Within RPBE on r²SCAN geometries, vacancy-mediated Ta diffusion in NbAl3 [I4/mmm, tetragonal] (substituting for Al, as a complex with a vacant Al site) (remark: the same calculation in r2SCAN missed its lab check; an upper bound) is found to have an activation energy of diffusion at a fixed vacancy concentration of 0.83 eV.

An ordered monolayer of the phosphonic acid C8H19O3P (R-PO(OH)2 → RPO3H* + ½ H2, R = octyl) on clean platinum (111) surface was studied in rev-vdW-DF2 (remark: not checked against measurements; a small difference, which magnifies errors; at one density or more, includes a rearrangement of the surface), where its reaction energy per added molecule (on going from 3.75 to 4.28 per nm², negative if favourable) equals -0.9 eV and its reaction energy per added molecule (on going from 4.28 to 5.00 per nm², negative if favourable) equals -1.4 eV.

Within harmonic transition-state theory on RPBE//rev-vdW-DF2, the reaction Rh(acac)(cod)* → Rh(cod)* + acac* on Rh(211) precovered with 5.6 CH3 per nm² (1.78 nm² cell, acac: acetylacetonate, cod: 1,5-cyclooctadiene) (remark: the barrier may be too high, as the path starts above the reactants' lowest state; DFT didn't follow the whole path; may be too fast, as any rise to the separated fragments isn't counted; the reactant is unbound in this method, so this means little) is found to have a log10 of the forward rate constant in s⁻¹ (200 °C) of 13.0, a log10 of the forward rate constant in s⁻¹ (300 °C) of 13.1 and a log10 of the forward rate constant in s⁻¹ (400 °C) of 13.1.

Within PBEsol on HSE06 geometries, Si on B's site next to Si on B's site in h-BN [P63/mmc] (at the measured lattice, charge +1, spin 1/2, about C1 symmetry, nucleus: Si with 4 N at 1.65 to 1.93 Å, part of the defect, 2.81 Å from the atom with the most spin) (remark: the isotropic part lacks core polarization) is found to have an isotropic ²⁹Si hyperfine coupling a of 2.06 MHz and an axial ²⁹Si hyperfine coupling b (A∥ = a + 2b) of -0.88 MHz.

Ru_Ti in tetragonal SrTiO3 (charge -1, spin 1/2, about C4h symmetry, nucleus: O with 2 Ti at 1.93 to 1.99 Å and 2 Sr at 2.67 to 2.68 Å, 4.47 Å from the atom with the most spin, mean of 4 alike) was studied in hybrid DFT (HSE06) (remark: some of the distortion may be the host's own), where its principal ¹⁷O hyperfine value (smallest in size) equals 0.07 MHz, its principal ¹⁷O hyperfine value (middle in size) equals 0.09 MHz, its principal ¹⁷O hyperfine value (largest in size) equals -1.61 MHz and its core-polarization part of the isotropic ¹⁷O hyperfine coupling equals 0.34 MHz.

Within rev-vdW-DF2, the reaction Mo((CH3)3CN)2(N(CH3)2)2* → Mo((CH3)3CN)2(CH3NCH2)(N(CH3)2)* + H* on Si-terminated tetragonal MoSi2(112) precovered with 2.4 N(CH3)2 per nm² (1.65 nm² cell) (remark: this method missed its lab check on clean surfaces' barriers; it binds differently on the clean surface) is found to have an energy of the transition state less that on the clean surface, both relative to the gas of 1.34 eV.

Within r²SCAN+rVV10, one Sr atom on free-standing pristine monolayer 1T-HfS2 (where it lands) (remark: this method missed its lab check) is found to have a distance from the sheet's mid-plane of 3.23 Å.

Within LAK on r²SCAN geometries, an O atom (bonded to 4 Zn at 1.88 to 2.02 Å) in a-InGaZnO (In:Ga:Zn = 1:1:4) (quenched, defect-free, sample ID 6) (remark: such values missed their lab check; a learned potential made the glass) is found to have a quadrupole coupling C_Q of ¹⁷O of 2.40 MHz.

vacancy-compensated Er-doped Pca2₁ Hf0.5Zr0.5O2, Er on 6.25% of cation sites and vacancies on 1.56% of O sites (biaxially strained (+2%) (001) film, single Hf15Zr15Er2O63 SQS, coherent polarization reversal through the tetragonal structure) was studied in DFT (PBEsol) (remark: not checked against measurements; the tetragonal structure is no minimum here, so the path may pass by others), where its energy of the reversed state relative to the start, with the dopants left in place equals 12.1 meV per formula unit and its spontaneous polarization (half the charge switched along c) equals 42.9 μC/cm².

Within r²SCAN+rVV10, the reaction Hf-O + H2S → Hf-SH + H-O of one molecule with one Hf-O bond in a-HfO2 (for the bond with the lowest-energy transition state found) (remark: barely checked against measurements; a learned potential made the glass; probably about 0.2 eV too low, to judge by coupled cluster on molecules; the search is unsure in glasses with a metal; the molecule may have easier ways to react; the attacked bond doesn't fully break; a higher saddle may lie on the way) is found to have an activation barrier (from the molecule's lowest state beside the bond) of 0.88 eV.

Within a mean-field microkinetic model on optB88-vdW//rev-vdW-DF2 (worse than guessing on published processes), thermal ALD of ZrAl3 on Al-terminated D023-ZrAl3(110) from ZrCl4, then Al(CH3)3 (doses: 10 Pa for 2 s then 100 Pa for 10 s, with 5 s purges) (remark: this model missed its lab check; saturation is unsure, as dense layers rebuild the surface; no growth of ZrAl3, with solid C favoured; that may be false, as this functional puts deposition too far uphill) is found to have a net Al growth per cycle (300 °C) of 0.00 atoms/nm² and a net Zr growth per cycle (300 °C) of 0.00 atoms/nm².

the reaction Cu(hfac)(vtms)(g) + 2 Al(CH3)3(g) + 2 H2(g) → CuAl(s) + Al(hfac)(CH3)2(g) + vtms(g) + 4 CH4(g) (hfac: hexafluoroacetylacetonate, vtms: vinyltrimethylsilane, SiC5H12) was studied in r²SCAN+rVV10//rev-vdW-DF2 (remark: this method missed its lab check, putting depositions too far uphill), where its electronic reaction energy equals -5.42 eV, its reaction free energy with each gas at 1 bar (200 °C) equals -5.38 eV, its reaction free energy with each gas at 1 bar (300 °C) equals -5.44 eV and its reaction free energy with each gas at 1 bar (400 °C) equals -5.48 eV.

Within DFT (r2SCAN), Nb [Im-3m] (in tension along [111], other stresses relaxed) is found to have a volume change (at 1% tensile strain) of 0.1 %, a volume change (at 2.5% tensile strain) of 0.2 %, a volume change (at 3.8% tensile strain) of 0.3 %, a volume change (at 4.4% tensile strain) of 0.3 %, a volume change (at 5% tensile strain) of 0.4 % and a volume change (at 7.5% tensile strain) of 0.8 %.

An O atom (bonded to 3 Ga at 1.83 to 1.94 Å) in amorphous Ga2O3 (quenched, defect-free, sample ID 6) was studied in LAK on r²SCAN geometries (remark: such values missed their lab check; a learned potential made the glass), where its quadrupole coupling C_Q of ¹⁷O equals 5.21 MHz.

Within r²SCAN on r²SCAN+rVV10 geometries, a C atom (bonded to N and 3 C; one of 2 alike) of intact adsorbed W(NtBu)2(NMe2)2 on clean, distorted cubic TaN(100) surface (coverage 0.65 × 10¹⁴ cm⁻²) (remark: the thin slab distorts; the surface is metastable, as it has a lower form; at best metastable, as a reacted form is lower; a bond of the surface opens) is found to have a Bader charge of C (ground state) of 0.50 e and a range of the initial-state C 1s shifts over the like atoms (highest less lowest) of 0.34 eV.

gaseous In(acac)3 (name: tris(acetylacetonato)indium) was studied in binary-encounter-Bethe (BEB) theory on G0W0 levels//ωB97X-D3(BJ) (remark: not checked against measurements), where its total electron-impact ionization cross section at 10 eV equals 0.899 Å², its total electron-impact ionization cross section at 12 eV equals 2.68 Å², its total electron-impact ionization cross section at 15 eV equals 7.10 Å², its total electron-impact ionization cross section at 20 eV equals 18.0 Å², its total electron-impact ionization cross section at 30 eV equals 34.3 Å² and its total electron-impact ionization cross section at 50 eV equals 48.8 Å².

Within transition-state theory with Eckart tunneling on r²SCAN-D4//ωB97X-D3(BJ), the gas-phase protolysis Ti(CH3)2Cp2 + CH3OH → Ti(CH3O)(CH3)Cp2 + CH4 (remark: the same calculation in ωB97M-V missed its lab check on rates) is found to have a log10 of the rate constant in cm³ molecule⁻¹ s⁻¹ (100 °C, high-pressure limit) of -22.4, a log10 of the rate constant in cm³ molecule⁻¹ s⁻¹ (200 °C, high-pressure limit) of -20.9, a log10 of the rate constant in cm³ molecule⁻¹ s⁻¹ (300 °C, high-pressure limit) of -19.9 and a log10 of the rate constant in cm³ molecule⁻¹ s⁻¹ (400 °C, high-pressure limit) of -19.2.

Within HSE06 at r²SCAN's lattice, the P_C–Mg_Si pair in 4H-SiC [P63mc, hexagonal] (4H polytype, charge -1, C3v symmetry, local vibrational mode: the highest of 5, mostly of atoms other than the defect's Mg, 2-fold degenerate) (remark: may lie within the host's longitudinal optical band) is found to have a harmonic wavenumber of 981 cm-1.

A free-standing (001) slab, 2.85 nm thick, of TaP [I41md, tetragonal] (20-atomic-layer slab, asymmetrically terminated, topmost layer Ta) was studied in RPBE on rescaled r²SCAN geometries (remark: not checked against measurements), where its excess energy over the bulk crystal (0 K) equals 0.159 eV/atom and its excess energy per nominal surface area (0 K) equals 2.27 J/m².

a parallel bilayer of CdCl2 on SnSe2 sliding from AbC AbC to AbC BcA stacking (sites lettered from the bottom, anions in capitals, strained to a common lattice) was studied in DFT-LDA (remark: not checked against measurements; the LDA lacks long-range dispersion), where its interlayer binding energy (in AbC AbC stacking) equals 8.06 meV/Å².

An O atom (neighbours Ga at 1.82 Å (which has 4 O), Ga at 1.88 Å (4 O), In at 2.15 Å (5 O)) in a-InGaZnO (In:Ga:Zn = 1:2:1) (pristine structure from quench run 7, 1 eV line broadening, absolute energy scale set by the measured peak of ZnO) was studied in LAK with a full core hole on r²SCAN geometries (remark: not checked against measurements; a learned potential made the glass), where its peak cross-section of the O K-edge absorption (1st of 4 peaks) equals 1.05 Mb, its peak cross-section of the O K-edge absorption (2nd of 4 peaks) equals 0.90 Mb, its peak cross-section of the O K-edge absorption (3rd of 4 peaks) equals 0.74 Mb and its peak cross-section of the O K-edge absorption (4th of 4 peaks) equals 0.38 Mb.

Within ωB97M-V//r²SCAN+rVV10, the reaction Zr(acnac)* + F* + Hacnac(g) → Zr(acnac)2* + HF(g) (acnac = 4-iminopent-2-en-2-olate) at the added Zr atom (originally bonded to 6 F) on β-ZrF4(100) plus one ZrF4 formula unit (simulation cell with a 1.54 nm² cross-section parallel to the surface) (remark: not checked against measurements) is found to have a reaction energy of the ligand's uptake of -0.65 eV.

the reaction BF* + H* → HF* + B* on Ir(100) was studied in optB88-vdW//rev-vdW-DF2 (remark: the same calculation in rev-vdW-DF2 missed its lab check), where its activation barrier from the separately adsorbed reactants equals 2.01 eV.

Within hybrid DFT (HSE06), Cu on Al's site in zinc-blende AlP [F-43m] (remark: this method missed its lab check on levels) is found to have an emission width at 300 K (electron capture at charge -1) of 0.24 eV.